DFT results

Calculations on a neutral Au vacancy defect (next to 4 Ag and 8 Au) in orthorhombic AgAu3 [Cmmm] (periodic cell with 32 atoms) with WC yield a DOS within ~0.4 eV of EF of 0.270 states/eV per atom.